Crystal, Symmetry, Functional, Result
YPdTeO6, P-31c, DFT (r2SCAN), mean atoms-in-molecules (AIM) basin volume for Y 12.9 Å3; mean atoms-in-molecules (AIM) basin volume for Pd 12.5 Å3; mean atoms-in-molecules (AIM) basin volume for Te 8.4 Å3; mean atoms-in-molecules (AIM) basin volume for O 13.6 Å3
Ba13Nb14O42, P-1, DFT (r2SCAN), stiffness coefficient c24 9.8 GPa; stiffness coefficient c25 5.8 GPa; stiffness coefficient c26 12.2 GPa; stiffness coefficient c34 -17.9 GPa; stiffness coefficient c35 1.2 GPa; stiffness coefficient c36 2.9 GPa